DFT results

With r²SCAN, we obtain for Ni2RhCu (Pmmm) a net magnetization of 0.57 μB/atom.
With r²SCAN, we obtain for NbFeKSe₃ (P2₁/m, No. 11) a net magnetization of 0.00 μB/atom.
Calculations on Ti₂S₃O₁₂ (P1̄, No. 2) with r2SCAN+U yield a net magnetization of 0.12 μB/atom.
Calculations on AuY₂N (Cmcm, No. 63) with r²SCAN yield a net magnetization of 0.12 μB/atom.
With r2SCAN+U, we obtain for Mn₂LaBa₃O₈ (Amm2, No. 38) a net magnetization of 0.50 μB/atom.
With r²SCAN, we obtain for Fe₄Ti₄Si₇ (I4/mmm, No. 139) a net magnetization of 0.00 μB/atom.
With r2SCAN+U+rVV10, we obtain for CsMnSn2Cl8 (P-1) a net magnetization of 0.33 μB/atom.
Calculations on CoNb₂P (P2₁/m, No. 11) with r²SCAN yield a net magnetization of 0.16 μB/atom.
Calculations on V4Cr3Al (P4/mmm) with r²SCAN yield a net magnetization of 0.05 μB/atom.
Calculations on TcPdF₆ (R3̄, No. 148) with r²SCAN yield a net magnetization of 0.12 μB/atom.
With r²SCAN, we obtain for Pt₂KF₁₁ (Ibam, No. 72) a net magnetization of 0.14 μB/atom.
Calculations on RuCrGaO₆ (P4₂nm, No. 102) with r2SCAN+U yield a net magnetization of 0.00 μB/atom.
With r²SCAN, we obtain for ZnCo₂Ca (R3m, No. 160) a net magnetization of 0.66 μB/atom.
With r²SCAN, we obtain for In₃RuBa (Pm3̄m, No. 221) a net magnetization of 0.11 μB/atom.
With r²SCAN, we obtain for CrCu₂RbS₄ (Ama2, No. 40) a net magnetization of 0.12 μB/atom.
With r²SCAN, we obtain for YZrAg4 (P4/mmm) a net magnetization of 0.00 μB/atom.
Calculations on Hf4C2Se (R-3m) with r²SCAN yield a net magnetization of 0.05 μB/atom.
With r²SCAN, we obtain for CoScBC (P4/nmm, No. 129) a net magnetization of 0.00 μB/atom.
Calculations on GaCoMg₁₄ (Amm2, No. 38) with r²SCAN yield a net magnetization of 0.00 μB/atom.
Calculations on Co₄NbTi₅ (P4/mmm, No. 123) with r²SCAN yield a net magnetization of 0.35 μB/atom.
With r²SCAN, we obtain for Np₂PdLi₃S₆ (C2/m, No. 12) a net magnetization of 0.00 μB/atom.
With r²SCAN, we obtain for GaScLa (Cmcm, No. 63) a net magnetization of 0.40 μB/atom.
Calculations on Ag3IrF6 (P21/c) with r²SCAN yield a net magnetization of 0.00 μB/atom.
With r2SCAN+rVV10, we obtain for CrInS₃ (Cmc2₁, No. 36) a net magnetization of 0.00 μB/atom.
Calculations on Ag2CuPuO6 (C2/m) with r2SCAN+U yield a net magnetization of 0.10 μB/atom.
Calculations on AgCo(SO4)2 (C2/m) with r2SCAN+U yield a net magnetization of 0.00 μB/atom.
With r²SCAN, we obtain for PaRb₄O₅ (I4, No. 79) a net magnetization of 0.10 μB/atom.
With r2SCAN+U, we obtain for Nb₂CuO₆ (C2, No. 5) a net magnetization of 0.11 μB/atom.
Calculations on IrNi₈Fe₂ (C2/m, No. 12) with r²SCAN yield a net magnetization of 1.13 μB/atom.
Calculations on CrGa₂BiO₆ (C2/c, No. 15) with r2SCAN+U yield a net magnetization of 0.00 μB/atom.
Calculations on NaLiPdF5 (C2/c) with r²SCAN yield a net magnetization of 0.00 μB/atom.
With r2SCAN+rVV10, we obtain for rocksalt AmTe a net magnetization of 3.50 μB/atom.